HfMgN6Zr4 (10-17) surface (R-3m, No. 166) by r2SCAN → surface energy 1.93 J/m2
CaGaGeO6Y (100) surface (Pm, No. 6) by r²SCAN+rVV10 → surface energy 1.71 J/m2
Ag4Ga3Sc8Sn (110) surface (P4/mmm, No. 123) by r2SCAN → surface energy 1.22 J/m2
BrF15Pd8 (10-11) surface (R3, No. 146) by r2SCAN → surface energy 0.57 J/m2